Calculated properties

Pt₂CuAl (space group I4/mmm, No. 139); DFT-r2SCAN; nearest neighbours (Pt–Al) 2.64 Å; nearest neighbours (Pt–Cu) 2.64 Å
Ag₂BiF₅ (space group Pnma, No. 62); r2SCAN shifted to the HSE06 gap + spin-orbit coupling; onset of direct absorption at 1 per μm 4.43 eV; theoretical onset above band gap 0.23 eV; onset of direct absorption at 10 per μm 5.02 eV; direct absorption at 589 nm 0.00 per μm; efficiency of an ideal solar cell 0.5 μm thick by direct absorption 0.0 %
AlCrO3 (space group R-3); DFT-HSE06; theoretical band gap 5.30 eV
LaScNi2P2 (space group P-3m1); DFT-r2SCAN; field gradient Vzz (La) -7.26 ×10²¹ V/m²; field gradient's asymmetry (La) 0.00; quadrupole coupling size (La) 36.1 MHz; highest NQR line (La) 7.74 MHz; field gradient Vzz (Sc) -0.37 ×10²¹ V/m²; field gradient's asymmetry (Sc) 0.00
quartz-type boron phosphate (space group P3₁21, No. 152); DFT-r2SCAN; electron density of states mass 0.55 m_e; effective density of conduction states at 300 K 1e+19 per cm³; distance to the next conduction band 0.78 eV; hole mass 4.0 m_e; hole density of states mass 7.5 m_e; effective density of valence states at 300 K 5.2e+20 per cm³
Mg₂Ag₅Ga₅ (space group C2/m, No. 12); DFT-r2SCAN; electrons per atom (filled shells, Ag 4d) 9.8; band centre from the Fermi level (filled shells, Ag 4d) -5.38 eV; electrons per atom (filled shells, Ga 4s) 1.4; band centre from the Fermi level (filled shells, Ga 4s) -6.12 eV; electrons per atom (filled shells, Ga 4p) 2.5; band centre from the Fermi level (filled shells, Ga 4p) -3.56 eV
Ca₂P₂S₆ (space group P2₁/c, No. 14); DFT-r2SCAN; formation energy -1.25 eV per atom
NaBaTiNbO6 (space group F-43m); DFT-r2SCAN; nearest neighbours (Ti–O) 1.98 Å; nearest neighbours (Nb–O) 1.99 Å; nearest neighbours (Ba–O) 2.81 Å; nearest neighbours (Na–O) 2.81 Å
RbC₆O₂Br₄ (space group P2₁2₁2₁, No. 19); DFT-r2SCAN; bulk modulus 9 GPa
EuPdIn2 (space group Cmcm), 151Eu Mössbauer spectrum; DFT-r2SCAN; isomer shift against EuF3 (Eu) -8.7 mm/s; quadrupole coupling (Eu) 11.90 mm/s; field gradient Vzz (Eu) 9.47 ×10²¹ V/m²; field gradient's asymmetry (Eu) 0.40
Tl₆CdF₈ (space group R3̄, No. 148); DFT-r2SCAN; distance to the next valence band 0.24 eV
TiV5Ir2 (space group P-4m2); DFT-r2SCAN; shear modulus 121 GPa; Young's modulus 311 GPa; Poisson ratio 0.29; density 10.4 g/cm³; hydrostatic bulk modulus 242 GPa; universal anisotropy index 0.23
SrCuAl₂Si (space group I4mm, No. 107); DFT-r2SCAN; mean interband ε2 from 800 to 2500 nm 18
Na₃In₃RuO₈ (space group R3̄m, No. 166); r2SCAN shifted to the HSE06 gap; theoretical onset above band gap 0.73 eV; onset of direct absorption at 10 per μm 4.44 eV; direct absorption at 589 nm 0.00 per μm; efficiency of an ideal solar cell 0.5 μm thick by direct absorption 5.4 %
IrCuZn₂ (space group Cmmm, No. 65); DFT-r2SCAN; absorption of a small sphere in water (400 to 700 nm) 20 μm²/μm³; absorption of a small sphere in water (700 to 1350 nm) 5.7 μm²/μm³
Ag₂ICl (space group I4̄2d, No. 122); r2SCAN + spin-orbit coupling; valence split off energy 0.28 eV; valence spin splitting 0.00 meV; valence spin splitting coefficient α 0.07 eV Å; conduction spin splitting 0.00 meV
BaYInBr₆ (space group P3̄1c, No. 163); r2SCAN+rVV10; theoretical least direct gap 3.37 eV
LaMgSn (space group P6₃/mmc, No. 194); DFT-r2SCAN; interband ε2 (0.5 eV) 39; interband ε2 (0.75 eV) 25; interband ε2 (1 eV) 23; interband ε2 (1.25 eV) 29; interband ε2 (1.5 eV) 25; interband ε2 (2 eV) 12
K₂AuNbSe₄ (space group Fddd, No. 70); r2SCAN+rVV10; formation energy -1.01 eV per atom
TbMnGe (space group Pnma); DFT-r2SCAN (remark: 4f moments left out); log moment slope with log volume 0.51; hydrostatic bulk modulus 81.6 GPa
SrYCuS3 (space group Pnma); DFT-r2SCAN; electron effective mass 0.65 electron masses
ZrCo₄Pt (space group F4̄3m, No. 216); DFT-r2SCAN; reflectance (450 nm) 55 %; reflectance (550 nm) 52 %; reflectance (633 nm) 56 %; reflectance (650 nm) 58 %
Mg8Ag6Al (space group R-3); DFT-r2SCAN; interband ε2 (3 eV) 9.5; interband ε2 (5 eV) 2.4
Ta₂Mo₃ (space group P4/mmm, No. 123); DFT-r2SCAN; reflectance (450 nm) 52 %; reflectance (550 nm) 54 %; reflectance (633 nm) 57 %; reflectance (650 nm) 58 %
Y3MgIn (space group Cmcm); DFT-r2SCAN (remark: metallic, and in good metals electrons carry most of the heat); bulk over shear modulus 1.67; longitudinal sound speed 4.40 km/s; transverse sound speed 2.54 km/s; mean sound speed 2.82 km/s; Debye temperature 276 K; minimum lattice thermal conductivity 0.57 W/(m K)
Rb₅AuPoO₂ (space group P4/mmm, No. 123); r2SCAN+rVV10; distance to the next valence band 0.00 eV
Ba₄CaCl₁₀ (space group R3̄m, No. 166); r2SCAN+rVV10; electron density of states mass 2.1 m_e; effective density of conduction states at 300 K 7.7e+19 per cm³; distance to the next conduction band 0.05 eV; hole mass 6.4 m_e; hole density of states mass 11 m_e; effective density of valence states at 300 K 8.6e+20 per cm³
CdH₂SCl₂ (space group Cmc2₁, No. 36); r2SCAN+rVV10; nearest neighbours (H–S) 1.36 Å; nearest neighbours (H–Cl) 2.49 Å; nearest neighbours (Cd–Cl) 2.57 Å
Sc₄PtAu₃ (space group Pmmm, No. 47); DFT-r2SCAN; absorption of a small sphere in water (400 to 700 nm) 28 μm²/μm³; absorption of a small sphere in water (700 to 1350 nm) 7.5 μm²/μm³
SrMgB12 (space group P4/mmm); DFT-r2SCAN; electrons per atom (filled shells, B 2p) 2.6; band centre from the valence band top (filled shells, B 2p) -4.61 eV
CaAgCl₄ (space group I4₁md, No. 109); DFT-HSE06; theoretical least direct gap 1.72 eV
Y₂GeRuO₈ (space group C2, No. 5); DFT-r2SCAN; electrons per atom (filled shells, Ru 4d) 5.4; band centre from the valence band top (filled shells, Ru 4d) -5.34 eV; electrons per atom (filled shells, O 2p) 4.9; band centre from the valence band top (filled shells, O 2p) -3.20 eV